Simulation summary

formula & system & theory & remark & energy change on co-adsorbing the two unreacted molecules (negative means bound) [eV] & reaction energy E$_{rxn}$ (separated reactants to separated products, best of the sites sampled) [eV] \\
\hline
amorphous SiO2 with 4.1 Si-CH3 per nm² & etch step (*O)3Si(CH3) + HF(g) + H2O(g) → (*O)2SiF(CH3) + *OH + H2O(g) (HF breaking the Si-O back bond, with H2O as the proton's relay), at the Si that starts bonded to O at 1.62, O at 1.64, O at 1.67 and C at 1.85 Å, whose 1.62 Å bond breaks, 1.45 nm² cell & r²SCAN+rVV10 & not checked against measurements; one patch of a glass that a learned potential made; one site of one small amorphous model & -1.09 & -2.15 \\